Calculations on a Ga atom (bonded to 5 O; 3.66 Å from the defect) at interstitial H (charge +1; as a hydroxyl; nearest metals Ga at 2.3 Å, Zn at 2.6 Å, In at 2.8 Å, In at 2.9 Å and In at 3.0 Å) in amorphous InGaZnO4 with r²SCAN (remark: such values missed their lab check; a learned potential made the glass; includes a lasting rearrangement of the glass) yield a ⁷¹Ga NMR quadrupolar coupling parameter C_Q of 5.8 MHz and an asymmetry η_Q of the quadrupole coupling tensor of 0.53.